Computed values

LAK on r2SCAN geometries predicts that an O atom (bonded to 2 In and 1 Ga; 3.04 Å from the defect) at an O vacancy holding one H (charge +1; as H on metal; the missing O was bonded to 1 Ga and 3 Zn; nearest metals Ga at 1.8 Å, Zn at 2.1 Å, Zn at 2.4 Å, Zn at 2.5 Å and In at 3.2 Å) in a-InGaZnO (In:Ga:Zn = 3:2:1) (remark: such values missed their lab check; a learned potential made the glass) has a nuclear quadrupole coupling constant C_Q of ¹⁷O of 4.84 MHz.
r2SCAN predicts that an O atom (bonded to 2 Ga and 2 Zn; 2.67 Å from the defect) at interstitial H (charge -1; as H on metal; nearest metals Ga at 1.6 Å, Zn at 2.1 Å, Ga at 2.9 Å, Zn at 3.0 Å and Zn at 3.3 Å) in a-Ga-Zn-O (cation ratio Ga:Zn = 1:1) (remark: such values missed their lab check; a learned potential made the glass; usually not the lowest form at this charge; the sign means little, as η is near 1) has a nuclear quadrupole coupling constant C_Q of ¹⁷O of -3.14 MHz and a quadrupole asymmetry parameter η of 0.95.
HSE06 on r2SCAN geometries predicts that an O atom (bonded to 1 In, 1 Ga and 1 Zn; 3.70 Å from the defect) at an O vacancy holding one H (charge -1; as H on metal; the missing O was bonded to 3 In and 1 Zn; nearest metals Zn at 2.1 Å, In at 2.3 Å, In at 2.5 Å, In at 2.5 Å and In at 2.8 Å) in amorphous InGaZnO4 of low density (5.53 g/cm³) (remark: such values missed their lab check; a learned potential made the glass; it may ionize in a larger cell; metals trap two of the electrons, and in HSE06 such forms are almost never as stable as charge +1) has a nuclear quadrupole coupling constant C_Q of ¹⁷O of 5.68 MHz.
HSE06 on r2SCAN geometries gives an O atom (bonded to 2 In and 1 Ga at 1.86 to 2.17 Å) in a-InGaZnO (In:Ga:Zn = 2:3:1) (defect-free, quenched sample 7) (remark: such values missed their lab check; a learned potential made the glass) a nuclear quadrupole coupling constant C_Q of ¹⁷O of 4.70 MHz.
LAK on r2SCAN geometries predicts that an O atom (bonded to 3 Ga; 1.90 Å from the defect) at an O vacancy (charge +2; the missing O was bonded to 3 Ga; nearest metals Ga at 1.5 Å, Ga at 2.0 Å, Ga at 2.8 Å, Ga at 3.0 Å and Ga at 3.4 Å) in amorphous Ga-Zn oxide (Ga:Zn = 5:1) (remark: such values missed their lab check; a learned potential made the glass) has a nuclear quadrupole coupling constant C_Q of ¹⁷O of 4.12 MHz.
r2SCAN predicts that an O atom (bonded to 2 Ga and 2 Zn; 2.49 Å from the defect) at interstitial H (charge -1; as H on metal; nearest metals Ga at 1.7 Å, Zn at 1.8 Å, Ga at 2.2 Å, Zn at 3.0 Å and Ga at 3.1 Å) in a-Ga-Zn-O (cation ratio Ga:Zn = 2:1) (remark: such values missed their lab check; a learned potential made the glass; usually not the lowest form at this charge) has a nuclear quadrupole coupling constant C_Q of ¹⁷O of 1.69 MHz and a quadrupole asymmetry parameter η of 0.72.
r2SCAN gives an O atom (bonded to 1 In and 2 Ga; 3.93 Å from the defect) at an O vacancy holding two H (charge +2; as one H on metal and a hydroxyl; the missing O was bonded to 2 In and 1 Ga; nearest metals Ga at 1.9 Å, In at 2.2 Å, In at 2.2 Å, In at 3.4 Å and In at 3.7 Å) in amorphous In-Ga oxide (In:Ga = 2:1) (remark: such values missed their lab check; a learned potential made the glass) a nuclear quadrupole coupling constant C_Q of ¹⁷O of 6.17 MHz and a quadrupole asymmetry parameter η of 0.49.
LAK on r2SCAN geometries gives an O atom (bonded to 1 Ga and 3 Zn; 3.73 Å from the defect) at an O vacancy with one H 4.8 Å away (charge -1; as H on metal; the missing O was bonded to 1 In and 2 Zn; the metals nearest to the vacant site are In at 1.4 Å, Zn at 2.0 Å, Zn at 2.5 Å, Zn at 3.1 Å and Zn at 3.3 Å) in a-InGaZnO (In:Ga:Zn = 1:1:2) (remark: such values missed their lab check; a learned potential made the glass; metals trap two of the electrons, and in HSE06 such forms are almost never as stable as charge +1) a nuclear quadrupole coupling constant C_Q of ¹⁷O of -2.12 MHz.